Within optB88-vdW//rev-vdW-DF2, SiH₃SiH₂ on Ru(0001) in the presence of preadsorbed acac (1.9 ligands/nm²) (1.59 nm² cell, acac: acetylacetonate) (remark: the same calculation in rev-vdW-DF2 missed its lab check on clean surfaces; an adsorbate has partly split; an adsorbed state may be short-lived; the clean surface's cell may differ in width) is found to have an E_ads − E_ads(clean surface), positive if weaker of 0.38 eV.

Within ωB97X-D3(BJ), gaseous W(O)Me2⁻ (doublet, anion of: dimethyloxotungsten) is found to have a ZPVE of 1.923 eV.

Within binary-encounter-Bethe (BEB) theory on Hartree-Fock orbitals with an ωB97M-V threshold, gaseous SiCl3(OCH2CF3) (name: trichloro(2,2,2-trifluoroethoxy)silane) (remark: not checked against measurements) is found to have a total electron-impact ionization cross section at 12 eV of 0.0164 Å², a total electron-impact ionization cross section at 15 eV of 0.802 Å², a total electron-impact ionization cross section at 20 eV of 3.86 Å², a total electron-impact ionization cross section at 30 eV of 9.60 Å², a total electron-impact ionization cross section at 50 eV of 15.4 Å² and a total electron-impact ionization cross section at 70 eV of 17.2 Å².

solid Re(CO)5Br (molecular crystal, space group Pnma, 4 formula units per primitive cell) was studied in r2SCAN+rVV10//rev-vdW-DF2 (remark: the same calculation in rev-vdW-DF2 missed its lab check on differences between like compounds), where its magnitude of the static lattice energy (vibrations neglected) equals 100.6 kJ/mol and its ΔH_subl at T = 298 K equals 95.9 kJ/mol.

the dissociation of adsorbed CH₂CH(CH₂)O into adsorbed CH₂CHCH₂ and O on Mo(111) was studied in harmonic transition-state theory on optB88-vdW//rev-vdW-DF2 (remark: the same calculation in rev-vdW-DF2 missed its lab check on barriers), where its lg(k_fwd/s⁻¹) at 200 °C equals 10.3, its lg(k_fwd/s⁻¹) at 300 °C equals 10.9, its lg(k_fwd/s⁻¹) at 400 °C equals 11.3 and its log10 of the reverse reaction rate per site in s⁻¹ at unit coverages and 300 °C equals -0.7.

Within r2SCAN meta-GGA, Ni-site Cl at the [1-10] symmetric tilt Σ3 (112) grain boundary in CsCl-type NiAl (substituting on the most open Ni site, one solute atom per 0.80 nm²) (remark: not checked against measurements) is found to have a segregation energy from substitutional solution in the NiAl bulk (negative when the solute is bound) of -0.09 eV.

IrF₅ adsorbate on IrSi(011) with Si termination, indexed with axes b < a < c was studied in detailed balance with unit sticking on r2SCAN+rVV10//rev-vdW-DF2 (remark: the same calculation in rev-vdW-DF2 missed its lab check on binding energies; some starts fell apart, so it may be short-lived), where its log₁₀ of the desorption rate coefficient in s⁻¹ at 200 °C equals -48.5, its log₁₀ of the desorption rate coefficient in s⁻¹ at 300 °C equals -36.8 and its log₁₀ of the desorption rate coefficient in s⁻¹ at 400 °C equals -28.6.

The reaction O-Hf(NEtMe)3* + NH2 → O-Hf(NEtMe)2(NMeCHMe)* + NH3 (hydrogen abstraction by a radical; following O-H* + Hf(NEtMe)4 → O-Hf(NEtMe)3* + HNEtMe; the grafted Hf is bonded to one O and one OH of the surface) on α-cristobalite SiO2(101) with 4.9 single silanols per nm² (1.63 nm² cell) was studied in rev-vdW-DF2//r2SCAN+rVV10 (remark: not checked against measurements), where its reactant adsorption energy (negative if bound) equals -0.22 eV, its energy of reaction between isolated reactants and isolated products equals -1.02 eV, its pre-desorption reaction energy, from separated reactants to adsorbed products equals -1.14 eV and its product desorption energy equals 0.12 eV.

Within scalar-relativistic Hartree-Fock, an isolated neutral As–Xe atom pair (lowest electronic state found, relative to the separate atoms) (remark: not checked against measurements) is found to have an energy relative to the separated atoms at R = 1.3 Å of 71.79 eV, an energy relative to the separated atoms at R = 1.4 Å of 50.66 eV, an energy relative to the separated atoms at R = 1.5 Å of 35.85 eV, an energy relative to the separated atoms at R = 1.6 Å of 25.46 eV, an energy relative to the separated atoms at R = 1.8 Å of 13.16 eV and an energy relative to the separated atoms at R = 2 Å of 7.268 eV.

An indium monovacancy complexed with an oxygen monovacancy (V_In–V_O) in IGZO [P2/m] (Ga and Zn ordered in rows, charge -1, on the O site with 1 Zn at 1.98 Å and 3 In at 2.15 to 2.17 Å and the In site with 6 O at 2.15 to 2.21 Å, atom: In with 6 O at 2.06 to 2.32 Å, 3.2 Å from the defect) was studied in HSE06 ΔSCF on r2SCAN geometries (remark: such values missed their lab check, which had only other elements), where its In 3d core-level shift relative to the same site in the perfect crystal equals -0.83 eV and its In 3d core-level binding energy shift relative to the average over In sites in the perfect crystal equals -0.86 eV.

The reaction AlCl3(g) → AlCl2* + Cl* (dissociative adsorption) at two neighbouring atoms of a step's edge (bare C and bare C) on otherwise H-passivated 4H-SiC(0001) surface with bilayer-high steps (2.62 nm² cell) was studied in transition-state theory on ωB97M-V//r2SCAN+rVV10 (remark: r2SCAN+rVV10 missed its lab check on barriers; a higher saddle may lie on the way; a spin crossing wasn't calculated; the saddle covers only a later part of the step), where its log10 kIS→TS (k in s⁻¹, IS = start of the path) at 1100 °C equals 11.7, its log10 kIS→TS (k in s⁻¹, IS = start of the path) at 1350 °C equals 11.8 and its log10 kIS→TS (k in s⁻¹, IS = start of the path) at 1600 °C equals 11.9.

The reaction Si-H* + MoO2Cl2 → Si-MoO2Cl* + HCl (ligand exchange on a hydrogen-ended surface) on (2×1)-reconstructed Si₀.₅Ge₀.₅(100) surface with each dimer atom capped by a single hydrogen atom (1.22 nm² cell) was studied in rev-vdW-DF2//r2SCAN+rVV10 (remark: not checked against measurements; one random arrangement of the alloy), where its barrier height referenced to the adsorbed state equals 1.22 eV, its apparent activation energy (TS relative to the separated reactants) equals 0.83 eV, its activation energy of the reverse reaction starting from the adsorbed products equals 0.54 eV and its Ea,overall incl. desorption (largest energy increase from any state to a later one) equals 1.22 eV.